La2Co3 [P-3m1] | r2SCAN+rVV10 | absorption cross section per unit volume of a small sphere in water from 400 to 700 nm: 14 μm²/μm³ | absorption cross section per unit volume of a small sphere in water from 700 to 1350 nm: 4.9 μm²/μm³
SrBi2FeO6 [R3, rhombohedral] | r2SCAN+U | Fermi-level density of states g(EF) in the presence of SOC: 0.04 per eV per atom
corundum-type Mg4Ta2O9 [P-3c1, trigonal] | r2SCAN | in-plane electron effective mass m*ab: 1.8 m0 | me* along c: 1.1 m0
Li4Ca(BO3)2 [Pnnm, orthorhombic] | r2SCAN | Ca-site Vzz: 2.68 ×10²¹ V/m² | (Vxx − Vyy)/Vzz at the Ca site: 0.15 | absolute value of the nuclear quadrupole coupling constant of calcium: 2.64 MHz | Ca NQR frequency ν_NQR (highest line): 0.565 MHz | B-site Vzz: 2.71 ×10²¹ V/m² | (Vxx − Vyy)/Vzz at the B site: 0.07
CaMg3Ta2N6 [C2/m] | r2SCAN shifted to the HSE06 gap | principal refractive index at 589 nm (axis inclined 35° to c): 2.73 | RI at 589 nm (vibration direction 47° from a): 2.81 | nb(589 nm): 3.11
Na2OsCl6 [R-3, rhombohedral] | r2SCAN+rVV10 | in-plane (ab) hole effective mass: 10 m0 | effective hole mass along the crystallographic c axis: 11 m0
CaPtGe2 [Cmcm] | r2SCAN | average Bader volume of Ca: 14.2 Å³ | average Bader volume of Pt: 25.3 Å³ | average Bader volume of Ge: 21.0 Å³
m-hafnium oxide | r2SCAN shifted to the HSE06 gap | E_onset (direct absorption, α = 1/μm): 5.78 eV | calculated absorption onset relative to the band gap: 0.09 eV | E_onset (direct absorption, α = 10/μm): 6.55 eV | absorption coefficient at 589 nm from direct transitions: 0.00 per μm | photovoltaic efficiency limit of a 0.5 μm film from direct optical transitions: 0.0 %
PbSiH2F8 [C2/m, monoclinic] | r2SCAN+rVV10 | effective electron mass in the b direction: 1.1 m0 | me*[100]: 1.6 m0 | conduction-band effective mass normal to the (001) plane: 39 m0
lithium thiogermanate (Li4GeS4) [Pnma, orthorhombic] | r2SCAN | average Bader volume of Li: 3.7 Å³ | average Bader volume of Ge: 12.8 Å³ | average Bader volume of S: 35.1 Å³
Ca4Au9Al13 [P-6m2] | r2SCAN | spectral position of the reflectivity minimum: 450 nm | reflectivity at the dip: 48 %
Ca2AgSi3 [Fddd] | r2SCAN | unscreened Drude plasma energy: 1.65 eV | minimum unscreened plasma energy over polarizations: 1.25 eV | lowest plasmon energy ħω_pl: 13.45 eV | absorptance averaged over the solar spectrum in the opaque limit: 58 % | luminous transmittance of a 10 nm thick film: 27 % | width of the hyperbolic region: 0.00 eV
In5Al [I4/mcm, tetragonal] | r2SCAN | CIE L*: 95 | redness (a*): 0.00 | CIELAB b*: -1 | C*: 1
CePuAl4 [F-43m, cubic] | r2SCAN | unscreened plasma frequency: 3.53 eV | Fermi velocity vF (rms): 3.82 ×10⁵ m/s | resistivity–mean free path product (ρλ): 17.8 ×10⁻¹⁶ Ω m² | transport spin polarisation: -53 %
AgPt2S4 [P2/m, monoclinic] | r2SCAN | ∂Eg/∂p: 9.5 meV/GPa | calculated bandgap volume deformation potential αV: -0.87 eV | calculated logarithmic volume derivative of the minimum direct bandgap: -1.72 eV | incompressibility K: 91.4 GPa
CaRu2GeSi [I4mm], 99Ru Mössbauer spectrum | r2SCAN | Ru Mössbauer isomer shift with respect to ruthenium metal: -0.38 mm/s | eQV_zz(Ru): 0.65 mm/s | Ru-site Vzz: 8.33 ×10²¹ V/m² | (Vxx − Vyy)/Vzz at the Ru site: 0.23